DFT results

monoclinic ZrO<sub>2</sub>, magnesium–germanium defect pair (MgZr–GeZr), charge -1, spin 1/2, about C1 symmetry, nucleus: Zr with 7 O at 2.09 to 2.21 Å, 3.12 Å from the atom with the most spin by PBEsol on HSE06 geometries (remark: this charge is never the stable one; the isotropic part lacks core polarization) → axial hyperfine parameter b of ⁹¹Zr (defined by A∥ = a + 2b) 0.23 MHz